DFT results

Rh2AuSi (space group P4/mmm) | r²SCAN | volume: 14.2 Å³ per atom
Ca5Ag2Sn5 (space group C2/m), 119Sn Mössbauer spectrum | r²SCAN | mean isomer shift δ with respect to CaSnO3 or SnO2: 2.01 mm/s
Cu8As (space group I4/mmm) | r²SCAN | d_NN(Cu–Cu): 2.51 Å | d_NN(Cu–As): 2.59 Å
Ce(CN2)F (space group Cmcm) | r2SCAN shifted to the HSE06 gap | refractive index for 589 nm light polarised parallel to the a-axis: 1.81 | refractive index along the b axis at 589 nm: 2.17 | n (E ∥ c, λ = 589 nm): 1.88
CsKGeBr4 (space group I4mm) | r2SCAN+rVV10 shifted to the HSE06 gap | RI at 589 nm (polarization ⊥ c): 2.45 | n (E ∥ c, λ = 589 nm): 2.02
CsAgZn2Cl6 (space group C2/c) | HSE | calculated VBM–CBM gap: 4.27 eV
Y4Ir7Si6 (space group Im-3m) | r²SCAN | avg. Bader charge (Y): 1.80 e | avg. Bader charge (Ir): -1.30 e | avg. Bader charge (Si): 0.32 e
Cu2GeTe3 (space group Cc) | r2SCAN+rVV10 | volume: 26.4 Å³ per atom